First-principles data

1. Si-terminated MoSi₂(10-11) slab (hexagonal bulk structure) with MoOI₂ adsorbed: rev-vdW-DF2 shortest interfacial Mo–Si bond, adsorbate Mo to surface Si 2.40 Å, shortest adsorbate-surface Mo-Mo bond length 2.55 Å, shortest interfacial I–Si bond, adsorbate I to surface Si 2.77 Å, shortest interfacial O–Si bond, adsorbate O to surface Si 1.72 Å, shortest interfacial O–Mo bond, adsorbate O to surface Mo 2.16 Å, max. Mo-I bond length (adsorbate) 2.85 Å